r²SCAN+rVV10 predicts that a nickel substitutional on palladium (Ni(Pd)) (next to 4 Pd and 8 V) in Pd₃V₂ (I4/mmm) (site fraction 1/15) (remark: doubtful: it includes the strain energy of another functional's geometry) has a substitution energy E_sub of 0.24 eV.